First-principles data

LaBiSb (space group Cmcm) was studied in r2SCAN, where its formation energy per atom equals -0.93 eV per atom.
KSr3BiO6 (space group C2/c) was studied in r2SCAN, where its formation energy per atom equals -2.25 eV per atom.
Sc2SnP (space group R-3m) was studied in r2SCAN, where its formation energy per atom equals -1.16 eV per atom.
Within PBEsol, Pd7Be (space group R3) is found to have a formation energy per atom of -0.09 eV per atom.
Within PBEsol, Ho2ThMgAs4 (space group P4/mmm) is found to have a formation energy per atom of -1.20 eV per atom.
Within r2SCAN, HoCuAsF (space group P4/nmm) is found to have a formation energy per atom of -2.07 eV per atom.
NaRa (space group Pm-3m) was studied in r2SCAN, where its formation energy per atom equals 0.02 eV per atom.
NaMnFeAs2 (space group I-4m2) was studied in r2SCAN, where its formation energy per atom equals -0.41 eV per atom.
LuZnSi (space group P-6m2) was studied in PBEsol, where its formation energy per atom equals -0.60 eV per atom.
Within r2SCAN, Ca2BN2 (space group I4/mmm) is found to have a formation energy per atom of -1.13 eV per atom.
LaCu2Si2 (space group I4/mmm) was studied in r2SCAN+rVV10, where its formation energy per atom equals -0.63 eV per atom.
LiCrTe2 (space group P-3m1) was studied in r2SCAN+rVV10, where its formation energy per atom equals -0.75 eV per atom.
RaLaAgCl6 (space group P-6) was studied in r2SCAN+rVV10, where its formation energy per atom equals -2.39 eV per atom.
Within PBEsol, Li3Ru2CuSi2 (space group R-3m) is found to have a formation energy per atom of -0.38 eV per atom.
LiPbBi2 (space group P4/mmm) was studied in r2SCAN, where its formation energy per atom equals -0.14 eV per atom.
SrCaZnBiAs (space group P3m1) was studied in HSE06, where its formation energy per atom equals -0.76 eV per atom.